DFT results

At the HSE06 hybrid DFT level, the (010) ZrPtGe surface in Pnma, orthorhombic (film thickness 5.9 Å) shows a mean density of states in a window of roughly ±0.2 eV centred on E_F of 0.545 states/eV per atom.
According to r²SCAN+D3(BJ), a sheet of TiOCl in Pmmn (2 layers) has a mean density of states in a window of roughly ±0.2 eV centred on E_F of 0.525 states/eV per atom.